First-principles data

DFT-LDA predicts that the (10-10) facet of Mg3Ir2RhIn3 in #189 (6.6 Å film) (remark: doubtful: it includes the strain energy of another functional's geometry) has an E_surf of 1.55 J/m^2.
r²SCAN predicts that the (10-10) facet of Ca2Mg3Ag in #194 (5.3 Å film) has an E_surf of 0.70 J/m^2.
vdW-DF-cx gives the (001) facet of AuAg in #51 (5.0 Å film) (remark: doubtful: it includes the strain energy of another functional's geometry) an E_surf of 1.34 J/m^2.
HSE gives the (110) facet of Co2Si in #62 (7.3 Å film) (remark: doubtful: it includes the strain energy of another functional's geometry) an E_surf of 1.55 J/m^2.
HSE gives the (010) facet of MoRhP in #62 (7.8 Å film) (remark: doubtful: it includes the strain energy of another functional's geometry) an E_surf of 2.79 J/m^2.
r²SCAN gives the (010) surface of RuSbAs in P21/c (6.4 Å film) an E_surf of 1.20 J/m^2.
HSE gives the (110) facet of MoNiAu2 in #99 (7.8 Å film) (remark: doubtful: it includes the strain energy of another functional's geometry) an E_surf of 1.50 J/m^2.
GGA-PBEsol gives the (110) facet of LaYAgCu in #216 (12.7 Å film) an E_surf of 0.97 J/m^2.
HSE gives the (110) facet of SnS2 in #122 (6.1 Å film) an E_surf of 0.36 J/m^2.
GGA-PBEsol predicts that the (100) facet of WPtCu in #129 (4.1 Å film) has an E_surf of 2.72 J/m^2.
PET-OMat-S (machine-learned potential) gives the (100) facet of Pb4S3Se in #11 (7.9 Å film) an E_surf of 0.30 J/m^2.
r²SCAN gives the (100) facet of Pb3SeTe2 in #59 (4.5 Å film) an E_surf of 0.21 J/m^2.
HISS gives the (11-20) surface of ZnInPS in R3m (8.0 Å film) (remark: doubtful: it includes the strain energy of another functional's geometry) an E_surf of 0.58 J/m^2.
r²SCAN predicts that the (110) facet of CoSn4 in #68 (8.2 Å film) has an E_surf of 0.65 J/m^2.
r²SCAN predicts that the (11-20) facet of SrLaAg2Ge2 in #164 (6.8 Å film) has an E_surf of 1.08 J/m^2.
WC gives the (11-20) facet of Pt2PdNi3 in #156 (6.7 Å film) (remark: doubtful: it includes the strain energy of another functional's geometry) an E_surf of 2.38 J/m^2.
SevenNet-l3i5 (machine-learned potential) predicts that the (001) surface of rutile-type PdF2 in P42/mnm (5.2 Å film) has an E_surf of 0.52 J/m^2.
r²SCAN gives the (10-11) facet of La4Ga2Al in #166 (4.4 Å film) an E_surf of 0.84 J/m^2.
SOGGA gives the (100) facet of VRh2Ga in #139 (3.9 Å film) (remark: doubtful: it includes the strain energy of another functional's geometry) an E_surf of 2.48 J/m^2.
r2SCAN+D3(BJ)-ATM predicts that the (100) facet of ZrTiZnGa in #119 (4.1 Å film) has an E_surf of 1.89 J/m^2.
GGA-PBEsol predicts that the (001) facet of ZrBi in #129 (6.3 Å film) has an E_surf of 0.34 J/m^2.
GGA-PBEsol gives the (010) facet of SrNiF4 in #36 (21.5 Å film) (remark: not the ground state) an E_surf of 0.38 J/m^2.
HSE predicts that the (100) facet of Sr2ZnPBi in #36 (8.8 Å film) (remark: doubtful: it includes the strain energy of another functional's geometry) has an E_surf of 0.61 J/m^2.
GGA-PBEsol gives the (101) facet of Sc5Pd4Au in #123 (12.8 Å film) an E_surf of 1.73 J/m^2.
HSEsol gives the (100) facet of TiAl6 in #12 (14.2 Å film) (remark: doubtful: it includes the strain energy of another functional's geometry) an E_surf of 1.03 J/m^2.
HISS+SOC predicts that the (001) facet of RuGeSi in #129 (10.7 Å film) (remark: doubtful: it includes the strain energy of another functional's geometry) has an E_surf of 1.30 J/m^2.
SevenNet-l3i5 (machine-learned potential) gives the (110) facet of ZrTi2Fe3 in #123 (6.3 Å film) an E_surf of 1.57 J/m^2.
optB86b-vdW gives the (110) surface of V2Al3 in P4/m (8.5 Å film) (remark: doubtful: it includes the strain energy of another functional's geometry) an E_surf of 2.33 J/m^2.
vdW-DF-cx predicts that the (110) facet of Sb2OS2 in #36 (3.7 Å film) (remark: doubtful: it includes the strain energy of another functional's geometry) has an E_surf of 0.50 J/m^2.
PET-OMat-S (machine-learned potential) gives the (110) facet of InSn in #141 (8.6 Å film) an E_surf of 0.33 J/m^2.
mBEEF predicts that the (100) surface of MgPtPd4 in Cmmm (5.9 Å film) (remark: doubtful: it includes the strain energy of another functional's geometry) has an E_surf of 1.60 J/m^2.
MACE-MPA-0 (machine-learned potential) predicts that the (10-10) facet of TiPdAl in #194 (15.4 Å film) has an E_surf of 1.76 J/m^2.